First-principles data

| compound | symmetry | system | theory | remark | result |
|---|---|---|---|---|---|
| MgHg4Te5 | I-4m2 | interstitial Zn | r2SCAN+rVV10 | with one Hg atom pushed out of its site, may include the filling of a band, with the framework broken | binding energy of a single interstitial Zn atom -0.67 eV |
| NiCu15 | P-6m2 | interstitial Zn | DFT-r2SCAN | with one Cu atom pushed out of its site, with the framework broken | binding energy of a single interstitial Zn atom -2.96 eV |
| Pb3SnTe4 | P4/mmm | Zn_{i} | r2SCAN+rVV10 | with the framework broken | binding energy of a single interstitial Zn atom -1.06 eV |
| Gd3Ga5O12 | Ia-3d | interstitial Zn | DFT-r2SCAN | with the framework broken | binding energy of a single interstitial Zn atom -4.76 eV |
| CuGa5O8 | F-43m | Zn_{i} | DFT-r2SCAN | with one Cu atom pushed out of its site, with the framework broken | binding energy of a single interstitial Zn atom -1.52 eV |
| MgSnN2 | Pna21 | interstitial Zn | DFT-r2SCAN | with one Mg atom pushed out of its site | binding energy of a single interstitial Zn atom -4.35 eV; insertion voltage for a single Zn atom -2.17 V; volume change on inserting one Zn atom 15.1 Å3 |
| ScTaN2 | P63/mmc | Zn_{i} | DFT-r2SCAN | with one N atom pushed out of its site, with the framework broken | binding energy of a single interstitial Zn atom -9.92 eV |
| Sc3Zr5N8 | R-3m | Zn_{i} | DFT-r2SCAN | - | binding energy of a single interstitial Zn atom -7.59 eV; insertion voltage for a single Zn atom -3.80 V; volume change on inserting one Zn atom 15.7 Å3; change in total magnetic moment of the cell on adding one Zn atom 0.00 μB |
| orthorhombic BeSiN2 | - | Zn_{i} | DFT-r2SCAN | with one Be atom pushed out of its site | binding energy of a single interstitial Zn atom -8.27 eV; insertion voltage for a single Zn atom -4.13 V; volume change on inserting one Zn atom 14.8 Å3 |
| Mo3Zn2N | P4132 | Zn_{i} | DFT-r2SCAN | - | binding energy of a single interstitial Zn atom -4.62 eV; insertion voltage for a single Zn atom -2.31 V; volume change on inserting one Zn atom 19.0 Å3; change in total magnetic moment of the cell on adding one Zn atom 0.00 μB |
| ordered TiGe0.75Si0.25 | P21/m | Zn_{i} | DFT-r2SCAN | - | binding energy of a single interstitial Zn atom -3.07 eV; insertion voltage for a single Zn atom -1.54 V; volume change on inserting one Zn atom 17.9 Å3; change in total magnetic moment of the cell on adding one Zn atom 0.00 μB |
| Fe2Co3 | I4/mmm | Zn_{i} | DFT-r2SCAN | with one Co atom pushed out of its site, with the framework broken | binding energy of a single interstitial Zn atom -5.21 eV |
| alpha-NiS | - | Zn_{i} | DFT-r2SCAN | with the framework broken | binding energy of a single interstitial Zn atom -1.42 eV |
| Y3TaN4 | Cmmm | Zn_{i} | DFT-r2SCAN | with the framework broken | binding energy of a single interstitial Zn atom -5.39 eV |
| Hf2Al4C5 | R-3m | Zn_{i} | DFT-r2SCAN | - | binding energy of a single interstitial Zn atom -1.52 eV; insertion voltage for a single Zn atom -0.76 V; volume change on inserting one Zn atom 8.0 Å3; change in total magnetic moment of the cell on adding one Zn atom 0.00 μB |